First-principles data

As measured, undoped In0.8Ga0.2P (alloy, F-43m) has a band gap of 1.54 eV (single crystal, 300 K, direct, absorption). DFT-LDA gives a Gaᵢ[0] center in ordered In₀.₈Ga₀.₂P in Cm, no. 8 (cell size N_atoms = 30) a calculated largest energy gap near the Fermi level of 0.462 eV and a calculated highest occupied to lowest unoccupied eigenvalue gap of 0.000 eV.

DFT-LDA gives a two-dimensional structure of ordered TaTe₀.₅S₁.₅ (remark: doubtful: it includes the strain energy of another functional's geometry) an enthalpy of mixing from the two-dimensional end members TaS₂ and TaTe₂ of the same structure type of -17.38 meV atom⁻¹.

SevenNet-l3i5 (machine-learned potential) predicts that Y₃GaO₆ in R3, no. 146 has a Voigt–Reuss–Hill shear modulus of 56.43 GPa, a Hill-averaged Young's modulus of 149.1 GPa, a max. Γ phonon freq. (computed cell) of 587.7 cm^-1, a ΔE_mix vs. R3̄c Y₂O₃ and R3̄c Ga₂O₃ of 54.54 meV atom⁻¹, a ν_VRH of 0.321 and a vL (polycrystal) of 6.350 km/s.

r2SCAN meta-GGA predicts that ZrHf₂CN₂ in C2, no. 5 has an average volume per atom of 12.1 Å³/atom.